Simulation summary

crystal & space group & case & theory & result \\
\hline
thortveitite (Sc2Si2O7) & C2/m & interstitial Cu & the study of a defect (r²SCAN, against HSE06's band edges) & energy of formation of the defect with the Fermi energy at the gap centre, in the growth limit that favours it 2.37 eV; mid-gap formation enthalpy ΔHf of the Cu interstitial (Δμ_Cu = 0 relative to the element) 2.37 eV \\
Ca4CdO5 & R-3m, #166 & Na incorporated on the Ca sublattice (Na_Ca) & the study of a defect (r²SCAN, against HSE06's band edges, with one trapped carrier's self-interaction removed) & energy of formation of the defect with the Fermi energy at the gap centre, in the growth limit that favours it -0.45 eV \\
ordered Mg0.75Zn0.25O & I-43m, #217 & Li incorporated on the Mg sublattice (Li_Mg) & the study of a defect (r²SCAN, against HSE06's band edges, with one trapped carrier's self-interaction removed) & energy of formation of the defect with the Fermi energy at the gap centre, in the growth limit that favours it -0.45 eV \\
BeGeAsP & Cc & B on Ge's site & the study of a defect (r²SCAN, against HSE06's band edges) & energy of formation of the defect with the Fermi energy at the gap centre, in the growth limit that favours it 0.89 eV \\
RbGa3O5 & P212121, #19 & interstitial H (H_i) & the study of a defect (r²SCAN, against HSE06's band edges) & energy of formation of the defect with the Fermi energy at the gap centre, in the growth limit that favours it -0.30 eV \\
Sn2TeI2 & R-3m, #166 & interstitial H (H_i) & the study of a defect (r²SCAN+rVV10, against HSE06's band edges) & energy of formation of the defect with the Fermi energy at the gap centre, in the growth limit that favours it 1.48 eV \\
m-lanthanum vanadate & - & interstitial H (H_i) & the study of a defect (r²SCAN, against HSE06's band edges) & energy of formation of the defect with the Fermi energy at the gap centre, in the growth limit that favours it 0.23 eV \\
ZnInAl2AsSe4 & C2, #5 & N incorporated on the Se sublattice (N_Se) & the study of a defect (r²SCAN+rVV10, against HSE06's band edges, with one trapped carrier's self-interaction removed) & energy of formation of the defect with the Fermi energy at the gap centre, in the growth limit that favours it 2.60 eV \\
MgCdZn2S4 & I-4, #82 & P incorporated on the S sublattice (P_S) & the study of a defect (r²SCAN, against HSE06's band edges) & energy of formation of the defect with the Fermi energy at the gap centre, in the growth limit that favours it 1.27 eV \\
Cu4SnS4 & Pnma, #62 & interstitial H (H_i) & the study of a defect (r²SCAN, against HSE06's band edges) & energy of formation of the defect with the Fermi energy at the gap centre, in the growth limit that favours it 1.17 eV \\
CdSiN2 & Pna21, #33 & C incorporated on the N sublattice (C_N) & the study of a defect (r²SCAN+rVV10, against HSE06's band edges) & energy of formation of the defect with the Fermi energy at the gap centre, in the growth limit that favours it 3.66 eV \\
LBO (lithium triborate) & Pna21, #33 & interstitial H (H_i) & the study of a defect (r²SCAN, against HSE06's band edges) & energy of formation of the defect with the Fermi energy at the gap centre, in the growth limit that favours it 2.12 eV \\
Ba2PtTiO6 & Fm-3m & K on Ba's site & the study of a defect (r²SCAN+rVV10, against HSE06's band edges, with one trapped carrier's self-interaction removed) & energy of formation of the defect with the Fermi energy at the gap centre, in the growth limit that favours it 0.37 eV \\
Hf3SnO8 & P2/c, #13 & vacant O site (Va_O) & the study of a defect (r²SCAN, against HSE06's band edges) & energy of formation of the defect with the Fermi energy at the gap centre, in the growth limit that favours it 2.26 eV \\
SrCaU2O8 & C2/m, #12 & Mn incorporated on the Ca sublattice (Mn_Ca) & the study of a defect (r²SCAN, against HSE06's band edges) & energy of formation of the defect with the Fermi energy at the gap centre, in the growth limit that favours it 0.47 eV \\
Be2SiCN4 & Pc, #7 & interstitial F (F_i) & the study of a defect (r²SCAN, against HSE06's band edges) & energy of formation of the defect with the Fermi energy at the gap centre, in the growth limit that favours it 6.39 eV; mid-gap formation enthalpy ΔHf of the F interstitial (Δμ_F = 0 relative to the element) 2.06 eV \\